Simulation summary

- Cd3S2Se [Cc], (010) surface, 10.9 Å film: DFT (PBEsol) ionization energy 5.8 eV
- RaSr₃S₄ [No. 65], Y-on-Sr substitution (Y_Sr) (site 2 of 2), 8.33% Y-doped: r2SCAN meta-GGA calculated widest gap near the Fermi level 2.647 eV, calculated gap between filled and empty levels 0.000 eV
- Co₂NiGa₃ [No. 123]: DFT (PBEsol) lattice constant a 2.784 Å, lattice constant c 8.982 Å, density 9.202 g/cm³, mean distance to the nearest neighbour 2.467 Å, mean distance from Co to its 8 nearest neighbours 2.463 Å
- Pd2Cu3Ag2 [Cm]: r2SCAN meta-GGA density 10.34 g/cm³, mean distance to the nearest neighbour 2.652 Å, lattice constant a 8.769 Å, lattice constant b 3.759 Å, lattice constant c 6.083 Å, β of the conventional cell 97.50 °
- TaCr₂ [No. 227]: rMS-RPBEl density of states within about 0.4 eV of the Fermi level 0.990 states/eV per atom
- VHf₂NbC₄(010) surface [No. 12], t_film = 7.9 Å: optB88-vdW calculated band gap 0.0 eV
- KSmS2 [R-3m]: DFT (PBEsol) density of states within about 0.4 eV of the Fermi level 1.830 states/eV per atom, spin polarisation near the Fermi level 99.86 %, largest spin moment on one atom 5.229 μB
- Al₅PAs₂Sb₂ [No. 160], neutral Cu interstitial defect (Cuᵢ), periodic cell with 40 atoms: EV93 (remark: doubtful: the moment doesn't fit the electron count, so bands are partly filled on this k-mesh) calculated gap between filled and empty levels 0.000 eV